Formula  Case  Theory  Remark  In 1s XPS binding energy shift (initial-state approximation) referenced to the mean of all In sites in the defect-free film [eV]  Initial-state In 1s core-level binding energy shift relative to the same atom in the defect-free structure [eV]
amorphous In-Ga-Zn oxide (In:Ga:Zn = 1:1:2)  In atom (bonded to 5 O and 1 H; to 6 O without the defect; 1.91 Å from the defect) at an O vacancy holding two H (charge 0; as two H on metals; the missing O was bonded to 2 In and 2 Zn; nearest metals Zn at 1.8 Å, In at 2.2 Å, In at 2.4 Å, Zn at 2.6 Å and Ga at 3.3 Å)  r2SCAN  not checked against measurements; a learned potential made the glass; with the core hole its sign may differ  0.45  0.28
a-In-Zn-O (cation ratio In:Zn = 1:5)  In atom (bonded to 5 O; 2.67 Å from the defect) at interstitial H (charge +1; as a hydroxyl; nearest metals Zn at 2.4 Å, Zn at 2.4 Å, Zn at 2.5 Å, Zn at 2.6 Å and Zn at 2.7 Å)  r2SCAN  not checked against measurements; a learned potential made the glass; includes a lasting rearrangement of the glass; without the cell's charged background, about 0.2 eV higher per unit of positive charge; with the core hole its sign may differ  0.59  0.21
amorphous oxide with a metal composition of In:Ga:Zn = 1:2:1  In atom (bonded to 6 O; to 5 O without the defect; 3.02 Å from the defect) at interstitial H (charge -1; as a hydroxyl; nearest metals Ga at 2.5 Å, In at 2.7 Å, In at 3.0 Å, Ga at 3.1 Å and Zn at 3.1 Å)  r2SCAN  not checked against measurements; a learned potential made the glass; it may ionize in a larger cell; metals trap two of the electrons, and in HSE06 such forms are almost never as stable as charge +1; without the cell's charged background, about 0.2 eV higher per unit of positive charge; with the core hole its sign may differ  0.23  -0.08
amorphous oxide with a metal composition of In:Ga:Zn = 3:2:1  In atom (bonded to 6 O; to 5 O without the defect; 2.66 Å from the defect) at an O vacancy (charge 0; the missing O was bonded to 1 In and 2 Ga; nearest metals Ga at 1.5 Å, Ga at 1.7 Å, In at 2.7 Å, Ga at 3.3 Å and Zn at 3.6 Å)  r2SCAN  not checked against measurements; a learned potential made the glass; with the core hole its sign may differ  0.25  0.07
amorphous oxide with a metal composition of In:Ga:Zn = 1:4:1  In atom (bonded to 6 O; 2.82 Å from the defect) at interstitial H (charge -1; as a hydroxyl; nearest metals Ga at 2.4 Å, Ga at 2.7 Å, In at 2.8 Å, In at 3.0 Å and Ga at 3.1 Å)  r2SCAN  not checked against measurements; a learned potential made the glass; metals trap two of the electrons, and in HSE06 such forms are almost never as stable as charge +1; without the cell's charged background, about 0.2 eV higher per unit of positive charge; with the core hole its sign may differ  -0.25  -0.21
amorphous In-Ga oxide (In:Ga = 3:1)  In atom (bonded to 6 O; 3.58 Å from the defect) at interstitial H (charge -1; as a hydroxyl; nearest metals Ga at 2.4 Å, In at 2.6 Å, In at 2.7 Å, In at 2.8 Å and In at 2.9 Å)  r2SCAN  not checked against measurements; a learned potential made the glass; metals trap two of the electrons, and in HSE06 such forms are almost never as stable as charge +1; includes a lasting rearrangement of the glass; without the cell's charged background, about 0.2 eV higher per unit of positive charge; with the core hole its sign may differ  -0.01  0.06
amorphous oxide with a metal composition of In:Ga:Zn = 2:3:1  In atom (bonded to 4 O; to 5 O without the defect; 2.71 Å from the defect) at an O vacancy (charge +2; the missing O was bonded to 2 In and 2 Ga; nearest metals Ga at 2.1 Å, In at 2.3 Å, Ga at 2.4 Å, In at 2.7 Å and Ga at 3.3 Å)  r2SCAN  not checked against measurements; a learned potential made the glass; without the cell's charged background, about 0.2 eV higher per unit of positive charge; with the core hole its sign may differ  0.45  0.33
amorphous oxide with a metal composition of In:Ga:Zn = 3:1:1  In atom (bonded to 6 O; 3.74 Å from the defect) at an O vacancy with one H 3.6 Å away (charge -1; as H on metal; the missing O was bonded to 3 In; the metals nearest to the vacant site are Ga at 1.7 Å, In at 1.7 Å, In at 2.3 Å, In at 3.1 Å and In at 3.1 Å)  r2SCAN  not checked against measurements; a learned potential made the glass; it may ionize in a larger cell; metals trap two of the electrons, and in HSE06 such forms are almost never as stable as charge +1; without the cell's charged background, about 0.2 eV higher per unit of positive charge; with the core hole its sign may differ  0.28  0.03
a-In-Zn-O (cation ratio In:Zn = 2:1)  In atom (bonded to 6 O; 3.02 Å from the defect) at interstitial H (charge +1; as a hydroxyl; nearest metals In at 2.6 Å, In at 2.7 Å, In at 2.8 Å, In at 2.9 Å and In at 3.0 Å)  r2SCAN  not checked against measurements; a learned potential made the glass; without the cell's charged background, about 0.2 eV higher per unit of positive charge; with the core hole its sign may differ  -0.03  0.14
a-In-Zn-O (cation ratio In:Zn = 1:2)  In atom (bonded to 5 O; 3.57 Å from the defect) at an O vacancy holding one H (charge +1; as H on metal; the missing O was bonded to 2 In and 2 Zn; nearest metals Zn at 2.0 Å, In at 2.1 Å, Zn at 2.1 Å, In at 2.5 Å and Zn at 2.9 Å)  r2SCAN  not checked against measurements; a learned potential made the glass; without the cell's charged background, about 0.2 eV higher per unit of positive charge; with the core hole its sign may differ  -0.22  0.01
a-InGaZnO₄ cooled at a rate of 3 × 10¹² K/s  In atom (bonded to 5 O; 3.61 Å from the defect) at an O vacancy with one H 3.4 Å away (charge -1; as H on metal; the missing O was bonded to 2 Ga and 2 Zn; the metals nearest to the vacant site are Zn at 1.3 Å, Zn at 1.6 Å, Ga at 2.3 Å, In at 2.8 Å and Ga at 3.2 Å)  r2SCAN  not checked against measurements; a learned potential made the glass; it may ionize in a larger cell; metals trap two of the electrons, and in HSE06 such forms are almost never as stable as charge +1; without the cell's charged background, about 0.2 eV higher per unit of positive charge; with the core hole its sign may differ  0.26  -0.02
amorphous oxide with a metal composition of In:Ga:Zn = 3:1:2  In atom (bonded to 6 O; 2.68 Å from the defect) at interstitial H (charge +1; as a hydroxyl; nearest metals Ga at 2.3 Å, In at 2.7 Å, In at 2.7 Å, In at 2.9 Å and In at 2.9 Å)  r2SCAN  not checked against measurements; a learned potential made the glass; includes a lasting rearrangement of the glass; without the cell's charged background, about 0.2 eV higher per unit of positive charge; with the core hole its sign may differ  0.10  0.16
a-In-Ga-O (cation ratio In:Ga = 1:1)  In atom (bonded to 4 O and 1 H; to 5 O without the defect; 1.89 Å from the defect) at an O vacancy holding one H (charge +1; as H on metal; the missing O was bonded to 1 In and 2 Ga; nearest metals Ga at 1.6 Å, In at 2.2 Å, Ga at 2.8 Å, In at 3.4 Å and Ga at 3.6 Å)  r2SCAN  not checked against measurements; a learned potential made the glass; includes a lasting rearrangement of the glass; without the cell's charged background, about 0.2 eV higher per unit of positive charge; with the core hole its sign may differ  0.86  0.68
amorphous oxide with a metal composition of In:Ga:Zn = 2:1:3  In atom (bonded to 4 O; 2.76 Å from the defect) at interstitial H (charge -1; as H on metal; nearest metals In at 1.8 Å, Zn at 2.4 Å, Zn at 2.5 Å, In at 2.8 Å and Zn at 3.0 Å)  r2SCAN  not checked against measurements; a learned potential made the glass; usually not the lowest form at this charge; without the cell's charged background, about 0.2 eV higher per unit of positive charge; with the core hole its sign may differ  0.63  0.10
a-In-Ga-O (cation ratio In:Ga = 2:1)  In atom (bonded to 5 O; 3.61 Å from the defect) at an O vacancy (charge +2; the missing O was bonded to 2 In and 1 Ga; nearest metals Ga at 2.0 Å, In at 2.0 Å, In at 2.5 Å, In at 3.4 Å and In at 3.4 Å)  r2SCAN  not checked against measurements; a learned potential made the glass; without the cell's charged background, about 0.2 eV higher per unit of positive charge; with the core hole its sign may differ  0.03  0.02
amorphous oxide with a metal composition of In:Ga:Zn = 5:1:6  In atom (bonded to 6 O; 3.92 Å from the defect) at an O vacancy holding one H (charge +1; as H on metal; the missing O was bonded to 4 Zn; nearest metals Zn at 1.9 Å, Zn at 1.9 Å, Zn at 1.9 Å, Zn at 2.2 Å and Ga at 3.4 Å)  r2SCAN  not checked against measurements; a learned potential made the glass; without the cell's charged background, about 0.2 eV higher per unit of positive charge; with the core hole its sign may differ  0.23  -0.21